DFT results

Y$_3$AlC$_3$ [Pmma] was studied in r²SCAN + SOC (remark: The undoped crystal's own electrons and holes change the coefficient by 10 μV/K or more up to 10²¹ per cm³ at 300 K, up to 10²¹ at 600 K and up to 10²¹ at 900 K, and the second set's often at heavier doping and lower temperature too. Those values, of which some even have their sign reversed, hang on the overlap, and on giving electrons and holes the same relaxation time. r2SCAN can close a real gap. HSE06 gives these bands no gap), where its undoped thermopower at 300 K with ∇T along c equals 6 μV K⁻¹, its undoped thermopower at 600 K with ∇T along c equals 6 μV K⁻¹ and its undoped thermopower at 900 K with ∇T along c equals 3 μV K⁻¹. Se$_2$S [C2] was studied in r²SCAN+rVV10, where its √⟨u²⟩ per Cartesian component for Se at 0 K equals 0.051 angstrom and its √⟨u²⟩ per Cartesian component for S at 0 K equals 0.061 angstrom. TiCu$_4$In [F-43m] was studied in r²SCAN + SOC, where its magnetocrystalline anisotropy K equals 0.014 MJ/m³ and its MAE equals 0.0073 meV per magnetic atom. Within DFT (r2SCAN), NiAs$_2$O [C2/m] is found to have a Ni 3d projected DOS at the Fermi level (states/eV per Ni atom) of 0.33, an As 4s projected DOS at the Fermi level (states/eV per As atom) of 0.030, an As 4p projected DOS at the Fermi level (states/eV per As atom) of 0.17 and an O 2p projected DOS at the Fermi level (states/eV per O atom) of 0.19.